Computed values

the (10-10) N3RuTa2 surface (space group P-62m, no. 189) (8.9 Å thick layer) was studied in GGA-PBEsol, where its work function equals 4.73 eV.

Within GGA-PBEsol, Al2CuRu3 (space group P-3m1, no. 164) (remark: without LO-TO splitting) is found to have a highest zone-center phonon of 352 cm-1.